DFT results

PBEsol run on monoclinic CsTaAs2O8 (C2/m), -0.5% (010) biaxial strain finished: elastic strain energy = 0.261 meV atom⁻¹, avg. in-plane stress (+ = tension) = -0.188 GPa